DFT results

* C in #227, tensile loading in the [211] direction, uniaxial stress state: DFT-r2SCAN interatomic distance for the most elongated C–C neighbor pair under 0% tensile strain 1.541 Å, interatomic distance for the most elongated C–C neighbor pair under 1% tensile strain 1.554 Å, interatomic distance for the most elongated C–C neighbor pair under 2.5% tensile strain 1.574 Å, interatomic distance for the most elongated C–C neighbor pair under 5% tensile strain 1.611 Å, interatomic distance for the most elongated C–C neighbor pair under 7.5% tensile strain 1.653 Å, interatomic distance for the most elongated C–C neighbor pair under 10% tensile strain 1.702 Å